{"formula": "Cs2KSc3Hf2S10", "sg": "Cm", "xc": "r2SCAN+rVV10", "ρ_calc [g/cm^3]": 3.85, "energy above the lowest-energy combination of other phases [meV/atom]": 8, "cohesive energy per atom [eV atom⁻¹]": 5.30}
{"formula": "Li3Ba2BiTe3", "sg": "Pmm2", "xc": "r2SCAN+rVV10", "ρ_calc [g/cm^3]": 5.56, "energy above the lowest-energy combination of other phases [meV/atom]": 149, "cohesive energy per atom [eV atom⁻¹]": 3.43, "density of states at the Fermi level [per eV per atom]": 0.12}
{"formula": "Na2AgTaO4", "sg": "#13", "xc": "DFT-r2SCAN", "ρ_calc [g/cm^3]": 6.52, "cohesive energy per atom [eV atom⁻¹]": 5.20}
{"formula": "tantalum tetratelluride (TaTe4)", "sg": "#124", "xc": "DFT-r2SCAN", "ρ_calc [g/cm^3]": 7.58, "energy above the lowest-energy combination of other phases [meV/atom]": 18, "cohesive energy per atom [eV atom⁻¹]": 3.68, "density of states at the Fermi level [per eV per atom]": 0.27}
{"formula": "Ba3Sc2O5Cl2", "sg": "I4/mmm", "xc": "DFT-r2SCAN", "ρ_calc [g/cm^3]": 4.96, "energy above the lowest-energy combination of other phases [meV/atom]": -16, "cohesive energy per atom [eV atom⁻¹]": 5.95}
{"formula": "Sr2TiGeO6", "sg": "#225", "xc": "DFT-r2SCAN", "ρ_calc [g/cm^3]": 5.69, "energy above the lowest-energy combination of other phases [meV/atom]": 9, "cohesive energy per atom [eV atom⁻¹]": 5.90}
{"formula": "RbNaNiF6", "sg": "#216", "xc": "r2SCAN+U", "ρ_calc [g/cm^3]": 3.57, "energy above the lowest-energy combination of other phases [meV/atom]": 50}
{"formula": "AsOBr", "sg": "#14", "xc": "r2SCAN+D4", "ρ_calc [g/cm^3]": 3.90, "energy above the lowest-energy combination of other phases [meV/atom]": 3}
{"formula": "BaHf2SnO6", "sg": "#160", "xc": "DFT-r2SCAN", "ρ_calc [g/cm^3]": 8.08, "energy above the lowest-energy combination of other phases [meV/atom]": 87, "cohesive energy per atom [eV atom⁻¹]": 6.67}
{"formula": "Li2Rh", "sg": "#191", "xc": "DFT-PBE", "ρ_calc [g/cm^3]": 4.80, "energy above the lowest-energy combination of other phases [meV/atom]": -23, "cohesive energy per atom [eV atom⁻¹]": 3.13, "density of states at the Fermi level [per eV per atom]": 0.38}
{"formula": "NbNS", "sg": "P21/m", "xc": "r2SCAN+rVV10", "ρ_calc [g/cm^3]": 4.45, "cohesive energy per atom [eV atom⁻¹]": 5.92}
{"formula": "NaLaIrH6", "sg": "#216", "xc": "DFT-r2SCAN", "ρ_calc [g/cm^3]": 5.98, "energy above the lowest-energy combination of other phases [meV/atom]": 12, "cohesive energy per atom [eV atom⁻¹]": 3.48, "density of states at the Fermi level [per eV per atom]": 0.17}
{"formula": "Y2Hg3Pb3", "sg": "Pmmm", "xc": "DFT-r2SCAN", "ρ_calc [g/cm^3]": 11.27, "energy above the lowest-energy combination of other phases [meV/atom]": 2, "cohesive energy per atom [eV atom⁻¹]": 2.67, "density of states at the Fermi level [per eV per atom]": 0.43}
{"formula": "Li3(CN2)(N3)", "sg": "#67", "xc": "DFT-r2SCAN", "ρ_calc [g/cm^3]": 1.49, "energy above the lowest-energy combination of other phases [meV/atom]": 58, "cohesive energy per atom [eV atom⁻¹]": 4.49}
{"formula": "CaTaN2", "sg": "Pmmn", "xc": "DFT-r2SCAN", "ρ_calc [g/cm^3]": 8.59, "energy above the lowest-energy combination of other phases [meV/atom]": 99, "cohesive energy per atom [eV atom⁻¹]": 6.25, "density of states at the Fermi level [per eV per atom]": 0.35}
{"formula": "AgAuF2", "sg": "I-42d", "xc": "DFT-r2SCAN", "ρ_calc [g/cm^3]": 9.64, "energy above the lowest-energy combination of other phases [meV/atom]": 303, "cohesive energy per atom [eV atom⁻¹]": 2.74, "density of states at the Fermi level [per eV per atom]": 0.37}
{"formula": "KMgRhF6", "sg": "#33", "xc": "rev-vdW-DF2", "ρ_calc [g/cm^3]": 3.74, "energy above the lowest-energy combination of other phases [meV/atom]": 8}
{"formula": "KSnH3", "sg": "#8", "xc": "r2SCAN+rVV10", "ρ_calc [g/cm^3]": 2.71, "cohesive energy per atom [eV atom⁻¹]": 2.37}
{"formula": "LiAgSe", "sg": "#216", "xc": "DFT-r2SCAN", "ρ_calc [g/cm^3]": 5.33, "energy above the lowest-energy combination of other phases [meV/atom]": 26, "cohesive energy per atom [eV atom⁻¹]": 3.08}
{"formula": "strontium chloride hydroxide (Sr(OH)Cl)", "sg": "#186", "xc": "DFT-r2SCAN", "ρ_calc [g/cm^3]": 3.13, "energy above the lowest-energy combination of other phases [meV/atom]": -49, "cohesive energy per atom [eV atom⁻¹]": 4.42}
{"formula": "Li4MoO5", "sg": "P-1", "xc": "DFT-r2SCAN", "ρ_calc [g/cm^3]": 3.85, "energy above the lowest-energy combination of other phases [meV/atom]": 10, "cohesive energy per atom [eV atom⁻¹]": 4.89}
{"formula": "HfFeSi", "sg": "#62", "xc": "r2SCAN+rVV10", "ρ_calc [g/cm^3]": 9.83, "energy above the lowest-energy combination of other phases [meV/atom]": -64, "cohesive energy per atom [eV atom⁻¹]": 6.18, "density of states at the Fermi level [per eV per atom]": 0.20}
{"formula": "Li3PdHF2", "sg": "#187", "xc": "DFT-r2SCAN", "ρ_calc [g/cm^3]": 4.01, "cohesive energy per atom [eV atom⁻¹]": 3.71, "density of states at the Fermi level [per eV per atom]": 0.072}
{"formula": "YCd2", "sg": "#191", "xc": "DFT-r2SCAN", "ρ_calc [g/cm^3]": 7.14, "cohesive energy per atom [eV atom⁻¹]": 2.47, "density of states at the Fermi level [per eV per atom]": 0.612}
{"formula": "Ti4PbC2Bi", "sg": "#187", "xc": "DFT-r2SCAN", "ρ_calc [g/cm^3]": 8.32, "energy above the lowest-energy combination of other phases [meV/atom]": 36, "cohesive energy per atom [eV atom⁻¹]": 5.52, "density of states at the Fermi level [per eV per atom]": 0.61}
{"formula": "Pt2ScTe6", "sg": "#164", "xc": "rev-vdW-DF2", "ρ_calc [g/cm^3]": 8.36, "energy above the lowest-energy combination of other phases [meV/atom]": -2, "density of states at the Fermi level [per eV per atom]": 0.24}
{"formula": "Ga2I3", "sg": "#148", "xc": "r2SCAN+rVV10", "ρ_calc [g/cm^3]": 4.10, "cohesive energy per atom [eV atom⁻¹]": 2.48}
{"formula": "Nb2O5", "sg": "Cmm2", "case": "no spin", "xc": "r2SCAN+rVV10", "ρ_calc [g/cm^3]": 4.53, "cohesive energy per atom [eV atom⁻¹]": 6.86, "experiment": "Nb2O5 (phase not stated): density 4.7 g/cm³, cohesive energy 6.79 eV per atom"}
{"formula": "LaRh2Al", "sg": "#166", "xc": "DFT-r2SCAN", "ρ_calc [g/cm^3]": 8.51, "cohesive energy per atom [eV atom⁻¹]": 5.52, "density of states at the Fermi level [per eV per atom]": 0.458}
{"formula": "MgZnSi2O6", "sg": "#15", "xc": "DFT-r2SCAN", "ρ_calc [g/cm^3]": 3.69, "energy above the lowest-energy combination of other phases [meV/atom]": 5, "cohesive energy per atom [eV atom⁻¹]": 5.73}
{"formula": "K2GeTe3", "sg": "#2", "xc": "r2SCAN+rVV10", "ρ_calc [g/cm^3]": 3.96, "energy above the lowest-energy combination of other phases [meV/atom]": 22, "cohesive energy per atom [eV atom⁻¹]": 2.97}
{"formula": "LaThTaO6", "sg": "P321", "xc": "DFT-r2SCAN", "ρ_calc [g/cm^3]": 8.13, "energy above the lowest-energy combination of other phases [meV/atom]": 45, "cohesive energy per atom [eV atom⁻¹]": 7.57}